Calculated properties

Q: What does LDA give for HgAsNI2 in Amm2, #38?
A: The electron band mass is 0.69 m0.

Task: estimate the PBEsol result for AlB3N4 in P3m1, #156.
Answer: electron band mass 0.70 m0

Task: estimate the PBEsol result for Mg2SnSiN4 in Ama2, #40.
Answer: electron band mass 0.21 m0

Task: estimate the r2SCAN result for CsMgBi in P4/nmm, #129.
Answer: electron band mass 0.12 m0

Task: estimate the PBE result for CdZn3Se4 in Pmm2 (+3.6% biaxial strain in the (100) plane, other dimensions held).
Answer: electron band mass 0.06 m0

Q: What does SCAN give for HfZr4O10 in I4/mmm, #139 (-2.25% (001) biaxial strain)?
A: The electron band mass is 0.74 m0.

Q: What does AM05 give for BaFCl in P4/nmm (-0.5% biaxial strain in the (100) plane)?
A: The electron band mass is 0.60 m0.

Task: estimate the PBE result for B12PbSi in P4/mmm, #123.
Answer: electron band mass 0.30 m0

Q: What does PBEsol give for BiNbO4 in P-4m2, #115 (remark: doubtful)?
A: The electron band mass is 0.69 m0.

Q: What does PBEsol give for Mg4SnGeSi2O12 in P1, #1 (-1% (100) biaxial strain)?
A: The electron band mass is 0.46 m0.

Q: What does PBE give for Sc3GaN4 in C2/m, #12 (constrained to the Sc3InN4 lattice)?
A: The electron band mass is 0.36 m0.

Task: estimate the LDA result for NaRb3H4 in Pmmm, #47 (uniaxial strain ε = +0.5% along [010]).
Answer: electron band mass 0.44 m0

Q: What does r²SCAN+D4 give for SiSbAsO7 in P63?
A: The electron band mass is 0.51 m0.

Q: What does PBE give for KBiZr2O6 in P4/mmm, #123?
A: The electron band mass is 0.45 m0.

Q: What does PBEsol give for SrCaAsI in Pmm2?
A: The electron band mass is 0.27 m0.

Task: estimate the r2SCAN result for tetragonal LaVO4 (+2% (100) biaxial strain).
Answer: electron band mass 1.26 m0

Task: estimate the rev-vdW-DF2 result for Sn2NF in Pmn2_1, #31 (uniaxial strain ε = -3% along [100]) (remark: doubtful: the gap is so narrow that the bands may be inverted).
Answer: electron band mass 0.23 m0

Q: What does PW91 give for Ge6SSe2Te3 in C2, #5 (remark: doubtful: the gap is so narrow that the bands may be inverted)?
A: The electron band mass is 0.16 m0.

Task: estimate the PBEsol result for Pb2ZrHfO6 in P4mm, #99.
Answer: electron band mass 0.32 m0

Task: estimate the PBE result for Zn3SSe2 in Cmc21 (-4.5% biaxial strain in the (100) plane).
Answer: electron band mass 0.13 m0

Q: What does PBE give for Pb2YNbO6 in Fm-3m, #225?
A: The electron band mass is 0.28 m0.

In experiments on unstrained SiC (α, P63mc), the electron mass is 0.62 m_e (weighted average over directions).
Task: estimate the revPBE result for 10H-SiC in P3m1, #156 (uniaxial strain ε = +2% along [1-100]).
Answer: electron band mass 0.49 m0

Q: What does r2SCAN give for Al4N3F3 in C2, #5 (-1% (001) biaxial strain)?
A: The electron band mass is 0.39 m0.

Q: What does PBE give for NaLiI6O16 in P-4, #81 (at p = 5 GPa) (remark: doubtful)?
A: The electron band mass is 0.67 m0.

Task: estimate the optB88-vdW result for α-LiH2N in I-4 (-4.5% biaxial strain in the (110) plane).
Answer: electron band mass 0.58 m0

Q: What does PBEsol give for Cd2ZnSe3 in P3m1, #156 (+1.5% biaxial strain parallel to (11-20), zero out-of-plane strain)?
A: The electron band mass is 0.06 m0.

Task: estimate the LDA result for Na2ZnSnO4 in P-1.
Answer: electron band mass 0.30 m0

Task: estimate the r2SCAN result for KN3 in P4/mmm, #123.
Answer: electron band mass 0.70 m0

Q: What does PBEsol give for SnGeSi4 in Imm2, #44 (remark: doubtful: the gap is so narrow that the bands may be inverted)?
A: The electron band mass is 0.28 m0.

Q: What does PBEsol give for ZrTiO4 in P21/m (at 3 GPa) (remark: doubtful: the cell's symmetry or starting geometry may have kept it from a lower structure)?
A: The electron band mass is 1.10 m0.

Task: estimate the PBEsol result for Al2InGaO6 in P-6m2, #187.
Answer: electron band mass 0.26 m0

Task: estimate the vdW-DF-cx result for SrMgGe in F-43m.
Answer: electron band mass 0.09 m0